First-principles data

Q: What does r2SCAN with independent particles and HSE06's gap, at long wavelengths give for orthorhombic YF3 (space group Pnma) (gap: HSE06, wavelength: 589, thickness: 500)?
A: The n(0) (IPA) is 1.56 and the long-wavelength birefringence in the independent-particle approximation is 0.035.
In experiments on it, the refractive index is 1.46 (at 2500 nm).

Task: estimate the r2SCAN with independent particles and HSE06's gap, at long wavelengths result for Li11CuZr4Nb4Te8O48 (space group P1) (gap: HSE06, wavelength: 589, thickness: 500).
Answer: n(0) (IPA) 2.04 and long-wavelength birefringence in the independent-particle approximation 0.031

Q: What does r2SCAN with independent particles and HSE06's gap, at long wavelengths give for BaSrZrNbO6 (space group R-3) (gap: HSE06, wavelength: 589, thickness: 500)?
A: The n(0) (IPA) is 2.25 and the long-wavelength birefringence in the independent-particle approximation is 0.495.

Q: What does r2SCAN+U with independent particles and HSE06's gap, at long wavelengths give for CoGeTeO6 (space group P4_2nm) (gap: HSE06, wavelength: 589, thickness: 500)?
A: The n(0) (IPA) is 2.06 and the long-wavelength birefringence in the independent-particle approximation is 0.096.

Q: What does r2SCAN with independent particles and HSEsol's gap, at long wavelengths give for gallium lead tin antimonide (Ga15PbSnSb15) (space group Cm) (gap: own, wavelength: 589, thickness: 500)?
A: The n(0) (IPA) is 3.97 and the long-wavelength birefringence in the independent-particle approximation is 0.066.